Calculated properties

Crystal; Space group; Method; ΔHf [eV atom⁻¹]
AgBiGe3Te5; R3m; r2SCAN+rVV10; -0.1
ordered Ga0.25Al0.75N; Pm, #6; hybrid DFT (HSE06); -1.3
La2H5; P4/nmm; r2SCAN+rVV10; -0.7
ordered K0.5Li0.5F; Pnma, #62; DFT (r2SCAN); -3.0
LaSnSbO6; P312, #149; hybrid DFT (HSE06); -2.2
NiTa2Se3S2; Cmcm, #63; r2SCAN+rVV10; -0.9
Li2CaGeO4; Pmn21; DFT (r2SCAN); -2.4
VTcBC; Cmcm, #63; DFT (r2SCAN); -0.5